DFT results

Within mBEEF, Cs6OSe2 (space group P-3m1, No. 164) is found to have a volume per atom of 40.7 Å^3/atom.
Ga5InP2As4 (space group Pm, No. 6) was studied in HSE06, where its CBM effective mass equals 0.08 m₀.
RhNi3Cu4 (space group I4/mmm) was studied in LDA, where its DOS within ~0.2 eV of EF equals 1.545 states/eV per atom, its spin polarization P close to the Fermi level equals -22.52 % and its largest atomic spin magnetic moment equals 0.282 μ_B.
Sn3PdNi3 (space group Cm, No. 8) was studied in HSE06, where its volume per atom equals 16.4 Å^3/atom.
Within r2SCAN, Ga2Co4Y2La (space group C2/m, No. 12) (ε_[001] = +1.5%, uniaxial) is found to have a DOS within ~0.2 eV of EF of 0.654 states/eV per atom, a spin polarization P close to the Fermi level of -19.99 % and a largest atomic spin magnetic moment of 1.531 μ_B.
Within r2SCAN, Y2MgSiN4 (space group I-42m, No. 121) is found to have an elastic-constant Debye temperature TD of 405.9 K.
Within PET-MAD-S 1.6 (machine-learned potential), CsBrF2 (space group P63/mmc, No. 194) is found to have a volume per atom of 30.9 Å^3/atom.
Au4Ti (space group I4/m, No. 87) was studied in HSE06, where its volume per atom equals 16.9 Å^3/atom.